Computed values

1. Mo-Ru-Ni compound Mo2Ru3Ni3 (P-6m2): HSE density of states within about 0.2 eV of the Fermi energy 0.453 states/eV per atom